We ran GGA-PBEsol on Ni2Cu3 (Immm) (remark: without LO-TO splitting) and found that its top zone-centre optical mode is 271 cm-1. We ran GGA-PBEsol on Hf2NiSi2 (C2/m) (biaxial ε_∥ = +2.4%, (001) plane) and found that its mean atomic volume is 16 Å^3/atom. We ran HSE on RbSc5Te8 (C2/m) (uniaxial strain ε = -1% along [100]) and found that its calculated E_g is 1.1 eV. When TaZn2 (Fd-3m) is calculated with WC, the DOS within ~0.2 eV of E_F is 0.404 states/eV per atom. When Pd2CuSb (Immm) is calculated with PET-OMat-S (machine-learned potential) (remark: doubtful), the Debye temperature from elastic constants is 209.8 K. We ran AM05 on ZnCu7 (Fm-3m) and found that its K_0 is 153 GPa. When hexagonal tungsten(VI) oxide (P6/mmm) (sheared by +2.25% between the [1-100] and [0001] axes) is calculated with HSE, the mean nearest-neighbour (NN) spacing is 1.897 angstrom, the shortest O nearest-neighbour distance is 1.895 angstrom and the maximum first-shell bond length around oxygen is 1.898 angstrom. We ran GGA-PBEsol on RuFeCoGa (P4_2/mmc) and found that its mean atomic volume is 12 Å^3/atom.